Calculated properties

1. [Au(C$_3$H$_3$N$_2$)$_2$]− in water, linear, singlet, ligand bound by 2 ring N; ligand, in any protonation state: pyrazole: B3LYP-D4/C-PCM with no outer waters bond distance between the gold centre and the N donor in the ligand ring 2.023 Å